Calculated properties

near-interfacial O_i defect in an a-ZrO$_2$/a-Al$_2$O$_3$ stack, interface 1, 5.3 Å into a-ZrO$_2$, charge +2: bonded to 1 O + 2 Zr, charge -2: bonded to 3 Zr / HSE06 (remark: one site in one model; this method missed its lab check; includes rebonding) / vertical charge transition level above the VBM of amorphous ZrO$_2$ (charge +1 → 0) 3.29 eV / relaxation energy after the vertical transition from charge +1 to 0 1.72 eV / vertical charge transition level above the VBM of amorphous ZrO$_2$ (charge 0 → +1) 0.08 eV / relaxation energy after the vertical transition from charge 0 to +1 1.49 eV / mass-weighted atomic displacement on charge capture or emission, ΔQ (+1/0) 8.0 amu^½ Å